{"compound": "ordered In0.5Ga0.5Sb", "space_group": "P3m1, trigonal", "system": "external pressure of 1 GPa", "method": "DFT-LDA", "lowest optical phonon at the zone centre (negative if imaginary) [cm⁻¹]": 30.54}
{"compound": "GaBiCu2O4", "space_group": "P-3m1, trigonal", "method": "DFT-LDA", "lowest optical phonon at the zone centre (negative if imaginary) [cm⁻¹]": 22.80}
{"compound": "CoPdCuIn", "space_group": "F-43m", "method": "PET-OMat-S (machine-learned potential)", "lowest optical phonon at the zone centre (negative if imaginary) [cm⁻¹]": 128.2}
{"compound": "Ba2SnZrO6", "space_group": "P4/mmm", "method": "DFT (PBEsol)", "lowest optical phonon at the zone centre (negative if imaginary) [cm⁻¹]": 83.53}
{"compound": "wurtzite AlAs", "system": "-3% biaxial (10-10) strain at constant perpendicular cell length", "method": "SevenNet-l3i5+D3(BJ) (machine-learned potential)", "lowest optical phonon at the zone centre (negative if imaginary) [cm⁻¹]": 60.46}
{"compound": "ordered CdSe0.8Te0.2", "space_group": "I-4m2, tetragonal", "method": "PET-OMat-S+D3(BJ) (machine-learned potential)", "lowest optical phonon at the zone centre (negative if imaginary) [cm⁻¹]": 26.94}
{"compound": "InPdLi2", "space_group": "F-43m, cubic", "method": "r2SCAN meta-GGA", "lowest optical phonon at the zone centre (negative if imaginary) [cm⁻¹]": 135.7}
{"compound": "PaCl4", "space_group": "I4_1/amd, tetragonal", "method": "r2SCAN meta-GGA", "lowest optical phonon at the zone centre (negative if imaginary) [cm⁻¹]": 27.21}
{"compound": "VHf3O8", "space_group": "C2/m, monoclinic", "method": "SevenNet-l3i5 (machine-learned potential)", "lowest optical phonon at the zone centre (negative if imaginary) [cm⁻¹]": 66.45}
{"compound": "SnTiS4", "space_group": "P-3m1, trigonal", "system": "(0001) biaxial strain, ε = -2.4%", "method": "PBE+D3(BJ)", "lowest optical phonon at the zone centre (negative if imaginary) [cm⁻¹]": 35.41}
{"compound": "ScAl3O6", "space_group": "P-3m1", "system": "at 8 GPa", "method": "DFT (PBE)", "lowest optical phonon at the zone centre (negative if imaginary) [cm⁻¹]": 141.8, "mean electronic relative permittivity": 3.651}
{"compound": "InBAs2", "space_group": "P-4m2, tetragonal", "system": "+4.5% biaxial (001) strain at constant perpendicular cell length", "method": "DFT-LDA", "lowest optical phonon at the zone centre (negative if imaginary) [cm⁻¹]": 84.99}
{"compound": "MoWS2Te2", "space_group": "P-6m2, hexagonal", "system": "external pressure of 4 GPa", "method": "MACE-MPA-0+D3(BJ) (machine-learned potential)", "lowest optical phonon at the zone centre (negative if imaginary) [cm⁻¹]": 28.85}
{"compound": "AgAu2", "space_group": "Immm", "system": "-4.5% biaxial strain in the (001) plane", "method": "DFT (PBEsol)", "lowest optical phonon at the zone centre (negative if imaginary) [cm⁻¹]": 73.47}
{"compound": "MnFe2Co", "space_group": "Pmmm", "method": "PET-OMat-S (machine-learned potential)", "lowest optical phonon at the zone centre (negative if imaginary) [cm⁻¹]": 131.6}
{"compound": "Na3As", "space_group": "Fm-3m, cubic", "method": "r2SCAN meta-GGA", "lowest optical phonon at the zone centre (negative if imaginary) [cm⁻¹]": 95.79}